Computed values

1. yuanjiangite (AuSn), (10-10) slab, film 11.5 angstroms in thickness: r²SCAN+D3(BJ)-ATM (remark: doubtful: it includes the strain energy of another functional's geometry) surface energy σ 0.76 J m-2
2. MnP-type NiSi (Pnma), (100) surface, 10.3 Å film: PBEsol (remark: doubtful: it includes the strain energy of another functional's geometry) surface energy σ 2.59 J m-2
3. NaCl-type TlI(001) surface, film 14.2 angstroms in thickness: LDA (remark: doubtful: it includes the strain energy of another functional's geometry) surface energy σ 0.13 J m-2
4. Ag2S (Cmcm), (010) surface, 14.8 Å film: PBE surface energy σ 0.13 J m-2
5. MnFeNi2(110) surface (P4mm, no. 99), film 5.2 angstroms in thickness: PBE surface energy σ 2.11 J m-2
6. AgCu(001) surface (C2/m, no. 12), film 8.6 angstroms in thickness: PBEsol surface energy σ 1.30 J m-2
7. Cs2GeF6 (Fm-3m), (110) surface, 9.7 Å film: PET-MAD-S 1.6 (machine-learned potential) surface energy σ 0.19 J m-2
8. Ag3In (P-6m2), (11-20) surface, 9.2 Å film: PET-MAD-S 1.6 (machine-learned potential) surface energy σ 0.70 J m-2
9. LiAuAsCl(010) surface (Pmmn, no. 59), film 9.5 angstroms in thickness: PBE+D3(BJ) (remark: doubtful: it includes the strain energy of another functional's geometry) surface energy σ 0.65 J m-2
10. BaMn2P2(101) surface (I4/mmm, no. 139), film 3.6 angstroms in thickness: PET-OMat-S (machine-learned potential) surface energy σ 1.09 J m-2
11. FeB-type HfSi(100) surface, film 3.5 angstroms in thickness: PET-MAD-S 1.6 (machine-learned potential) surface energy σ 2.58 J m-2
12. RbC2N3 (Pbcm), (100) surface, 8.6 Å film: PBEsol surface energy σ 0.17 J m-2